## LuCoPO [P4/nmm], +0.75% biaxial strain in the (001) plane
r²SCAN+rVV10 results
net magnetic moment: 0.1 μB per atom